Computed values

When a sheet of Bi3Sb2AsSe3Te6 is calculated with rVV10 (remark: doubtful: it includes the strain energy of another functional's geometry), the energy of mixing from BiSbSeTe2 and BiAsSeTe2 as such sheets is 8.375 meV/atom.